compound, space group, system, theory, result
Ag3SbO4, P-43n, -, r2SCAN, volume per atom 15.4 Å3/atom
LaBr3, R-3, -, MACE-MPA-0+D3(BJ) (machine-learned potential), C44 2.55 GPa; isotropic Poisson ratio (VRH) 0.383
Hf6RhPb2, P-62m, -, PBEsol, formation energy from the elements -0.30 eV per atom
AgAlGeS4, C2, -, PBE0, power reflection coefficient at 589 nm 15.75 %; refractive index at 589 nm 2.316; extinction coefficient k at 589 nm 0.000; refractive index at 193 nm 2.645; extinction coefficient k at 193 nm 0.998
MgZn7O8, Cm, (100) plane strained biaxially by -0.8%, PET-OMAD-S+D3(BJ) (machine-learned potential), volume per atom 11.5 Å3/atom
V4TiC5, R-3m, at 6 GPa, r2SCAN, volumetric strain -1.851 %
CoAl2SO8, Cmmm, +0.8% biaxial strain in the (001) plane, r2SCAN, magnetic moment per atom 0.08 μ_B/atom
NiPSiO, Pmc21, -, LDA, average DOS within approximately ±0.2 eV of the Fermi level 0.358 states/eV per atom